Calculated properties

crystal	symmetry	case	functional	remark	result	lab value
Fe2Co4SbSi	R-3m	-	PBE	-	net magnetic moment μ 1.20 Bohr magnetons per atom	-
Zr$_{2}$V$_{2}$WRe	C2/m, no. 12	-	r2SCAN	-	atomic volume 17.2 Å³ per atom	-
Cd3Se2Te	Cmc21	-1.2% uniaxial strain along [100]	PBEsol	-	atomic volume 29.9 Å³ per atom	-
NbP	I4$_{1}$md, no. 109	-	AM05	-	atomic volume 15.5 Å³ per atom	-
InGa2P3	Cc	-	GFN1-xTB (tight binding)	-	lowest optical phonon frequency at Γ (imaginary shown as negative) 61.60 cm⁻¹	-
GeTeO$_{4}$	Cmmm, no. 65	-	TPSS	doubtful: it includes the strain energy of another functional's geometry	formation energy from the elements -1.14 eV/atom	-
ordered Sc$_{0.75}$Al$_{0.25}$N	Cmmm, no. 65	-	PET-OMat-S (machine-learned potential)	-	atomic volume 10.8 Å³ per atom	-
HfTaCSi	P4/mmm, no. 123	-	PW91	doubtful: it includes the strain energy of another functional's geometry	formation energy from the elements -0.23 eV/atom	-
Rb2TaNbO6	P4/mmm	-	LDA	-	formation energy from the elements -2.88 eV/atom	-
Mo4Se7Te	Pm	-	PBE+D3(BJ)	-	shortest center-to-vertex distance in the Se coordination polyhedron 2.522 angstrom; maximum first-shell bond length around selenium 2.533 angstrom	-
ordered SrI$_{0.25}$Br$_{1.75}$	Cm, no. 8	-	PET-OMAD-S (machine-learned potential)	without LO-TO splitting	highest phonon wavenumber at q = 0 (without LO–TO splitting) 154 cm⁻¹	-
InGaS2	Pm	-	PBE+D3(BJ)	-	reciprocal of the direction-averaged inverse hole effective mass 0.331 m0; Hill-averaged shear modulus G$_{H}$ 19.31 GPa; Young's modulus (Voigt–Reuss–Hill average) 48.14 GPa	-
LaCu$_{2}$Si$_{2}$	I4/mmm, no. 139	+4.5% [110] uniaxial strain	r2SCAN	-	cell parameter a 4.226 angstrom; lattice constant c 9.737 angstrom; crystal density 6.162 g/cm3; average nearest-neighbor distance 2.577 angstrom; shortest center-to-vertex distance in the La coordination polyhedron 3.154 angstrom; maximum first-shell bond length around lanthanum 3.294 angstrom	unstrained LaCu2Si2 (ThCr2Si2 type, I4/mmm): a = 4.152, c = 9.932 Å (powder, 300 K, X-ray diffraction)
MoSeTe	P$\bar{6}$m2, no. 187	P$\bar{6}$m2 atomic arrangement with 0% mixed pairs	rev-vdW-DF2	-	atomic volume 22.8 Å³ per atom	-
TiNiGe half-Heusler	-	-	SevenNet-0+D3(BJ) (machine-learned potential)	-	formation energy from the elements -0.69 eV/atom	-
WNb2	P-3m1	+1% biaxial strain in the (0001) plane	PET-OMAD-S (machine-learned potential)	-	E(ε) − E(0) 1.952 meV atom⁻¹; average of the two in-plane principal stresses (tension taken as positive) 1.897 GPa	-
B11 TiAg	-	+1.5% [100] uniaxial strain	PBE	-	calculated band gap E$_{g}$ 0.00 eV	-
Co3PtSi4	R3	-	SevenNet-l3i5 (machine-learned potential)	-	Hill-averaged shear modulus G$_{H}$ 48.30 GPa; Young's modulus (Voigt–Reuss–Hill average) 135.3 GPa; elastic tensor component C$_{11}$ 303.2 GPa; elastic tensor component C$_{12}$ 189.8 GPa; elastic tensor component C$_{13}$ 189.0 GPa; elastic tensor component C$_{33}$ 311.7 GPa	-
Sr4MoWCr2O12	I4/mmm	-	LDA	not the ground state	density of states N(E) averaged over approximately E$_{F}$ ± 0.4 eV 0.328 states/eV per atom; degree of spin polarisation around E$_{F}$ 28.13 %; highest spin magnetic moment among all atomic sites 2.083 μ_B	-
ordered MgS$_{0.4}$Se$_{0.6}$	I$\bar{4}$m2, no. 119	-	optB86b-vdW	-	atomic volume 24.9 Å³ per atom	-
SiGe5N8	Pm	-0.75% biaxial strain in the (010) plane	PBEsol	doubtful	reciprocal of the direction-averaged inverse hole effective mass 1.526 m0	-
ordered Sn$_{1.5}$Ge$_{0.5}$C	P3m1, no. 156	-	r2SCAN	-	density of states N(E) averaged over approximately E$_{F}$ ± 0.2 eV 0.148 states/eV per atom	-
W$_{2}$C	Pnnm, no. 58	-	PBEsol	-	atomic volume 12.3 Å³ per atom	-
VCr$_{2}$AlO$_{6}$	R3, no. 146	-1% equibiaxial strain in (0001)	r2SCAN+rVV10	not the ground state	highest spin magnetic moment among all atomic sites 2.457 μ_B	-